zircon-type scandium orthovanadate in I4_1/amd, Li_Sc, substitution level 1/6 by PBEsol -> substitution energy 9.00 eV
ScPd2Cu, (100) slab, ~10 Å thick ({110} of the parent tetragonal lattice), outermost Cu replaced by Ag by PBEsol -> work function 4.04 eV
ScCoFeGe2(100) slab in I-4m2, film thickness 7.7 Å by PBEsol (remark: doubtful) -> net magnetic moment 0.12 μB/atom
Mg3Pt12Au in P4/mmm by HSE06 -> density of states within about 0.4 eV of the Fermi level 0.631 states/eV per atom
BiI in P-1, neutral I vacancy (site 3 of 4), 32-atom cell by rVV10 -> net spin moment of the cell 0.999 μB, largest spin moment on one atom 0.298 μB
A15 V3Sn, Ge_Sn, substitution level 1/8 by HSE06 (remark: doubtful: it includes the strain energy of another functional's geometry) -> substitution energy -1.11 eV
YAuSi in P6_3/mmc, Sn_Si, substitution level 1/8 by LDA -> density of states within about 0.4 eV of the Fermi level 0.482 states/eV per atom
Nb5BGe3 in P63/mcm, Sb substituting for Ge, 8.33% Sb by r2SCAN -> density of states within about 0.4 eV of the Fermi level 0.482 states/eV per atom
Ir2AuZn4 in Cmmm by rMS-RPBEl -> density of states within about 0.4 eV of the Fermi level 0.310 states/eV per atom
kesterite-type Cu2ZnGeTe4, Ir_Cu (site 2 of 2), substitution level 1/8 by PBEsol (remark: doubtful) -> substitution energy 1.42 eV
ordered CsLaS0.5Se1.5 in P3m1, As_Se (site 2 of 3), with 16.7% arsenic by r2SCAN -> lattice constant a 4.425 Å, lattice constant c 16.79 Å, mean distance from the doped site to its 3 nearest neighbours 3.111 Å, change in volume per atom 0.361 %
Cu3Nb2O8(010) slab in P-1, film thickness 9.6 Å by PBEsol (remark: not the ground state; doubtful) -> surface energy 2.14 J/m2
β-molybdenum digermanide by r2SCAN+SOC -> density of states within about 0.4 eV of the Fermi level 0.202 states/eV per atom
Cu2PS4 in I-42m, Se_P, substitution level 1/8 by LDA -> density of states within about 0.4 eV of the Fermi level 0.668 states/eV per atom
La3BiSe2(10-10) slab in P-3m1, film thickness 7.6 Å by HSE06 -> ionization energy 3.05 eV
Ti2Ge in P4/nmm, v_Ti^× (8-fold site), 24-atom simulation cell, Ti-rich chemical potentials by PET-OMat-S (machine-learned potential) -> formation energy 1.33 eV
V5Mo in P-3m1, W_V (site 1 of 3), substitution level 1/30 by HSE06 (remark: doubtful: it relaxed to a cell whose proportions differ from the given one's by over 8%) -> density of states within about 0.4 eV of the Fermi level 0.871 states/eV per atom
In5AlNP5 in Cm, neutral P vacancy (site 3 of 5), 24-atom cell by r2SCAN -> mean outward shift of the defect site's first shell of neighbours -0.134 Å, largest shift of a host atom 0.275 Å
Ni3Ge in Pmmn, (100) surface, 8.1 Å film by PBEsol -> work function 5.05 eV
NaScBi2O6 in R3 by PBEsol -> formation energy -1.80 eV/atom
Mg2Ni3O8 in C2/m by SCAN+rVV10 -> calculated widest gap near the Fermi level 1.266 eV, calculated gap between filled and empty levels 1.266 eV
trizinc divanadate in R-3m by RPA@r2SCAN -> formation energy -2.04 eV/atom
tin(IV) sulfide in I4_1/amd, Ru_Sn, substitution level 1/8 by PBEsol (remark: doubtful) -> substitution energy 0.73 eV
PtAu3(100) slab in I4/mmm, film thickness 6.2 Å by r2SCAN -> mean distance to the nearest neighbour 2.803 Å, distance between the film's outermost nuclei 4.436 Å, shortest distance between two atoms 2.744 Å